DFT results

formula	space group	case	theory	remark	result	measured
GeSi3C3Sn	P3m1	aluminum replacing germanium, site fraction 1/4	GGA-PBEsol	-	unit cell dimension a 3.333 Å; lattice parameter c 11.53 Å; mean dopant–neighbour distance over the 3 closest atoms 2.311 Å; volume change per atom -0.380 %	-
MgNiH2	P4/mmm	Zn substituting for Ni, under +1% of biaxial strain in the (001) plane (on the ordered crystal's own axes), 25% Zn	GGA-PBE	-	density of electronic states g(E) within roughly 0.4 eV on either side of the Fermi level 0.179 states/eV per atom	-
lithium chloride	P63mc	(10-10)-oriented surface, thickness t = 13.6 Å	HSE06@PBE	-	ionization potential (IP) 8.5 eV	-
ordered Zr0.5Ti0.5N	P4/mmm	-	MACE-MPA-0 (machine-learned potential)	-	enthalpy of formation -1.7 eV atom⁻¹	-
orthorhombic SrCuO2	-	neutral missing oxygen atom (6-fold site), supercell of 32 atoms	GGA-PBEsol	-	mean outward displacement of first-shell atoms from the defect site -0.085 Å; largest host-atom relaxation distance 0.180 Å	-
4H-silver	-	(0001)-oriented surface, thickness t = 7.3 Å	GGA-PBEsol	-	surface energy per unit area 1.0 J m-2	Ag (Fm-3m): mean surface energy = 1.086 J/m²
ordered Mg0.4Zn0.6O	C2/m	(100)-oriented surface, thickness t = 10.2 Å	GGA-PBE	-	conduction band minimum below the vacuum level 4.0 eV	-
ordered Ge0.75Si0.25	R3m	gallium replacing germanium (next to 1 Ge and 3 Si), site fraction 1/21	GGA-PBEsol	doubtful	ΔE_sub 0.4 eV	-
CoAl7	P2/m	-	PET-OMat-S (machine-learned potential)	-	average volume per atom 15 A^3/atom	-
zinc-blende hafnium carbide	-	(110)-oriented surface, thickness t = 3.6 Å	DFT-LDA	-	calculated band gap 0.7 eV	-
O3-potassium chromium disulfide	-	neutral missing sulfur atom, supercell of 28 atoms	optB88-vdW	-	total spin magnetic moment of the cell 23 μB; maximum spin magnetic moment on a single atom 3.351 μB	-
Si4H	-	2D slab, outermost H replaced by Br	HSE06@PBE	-	calculated band gap 1.5 eV	-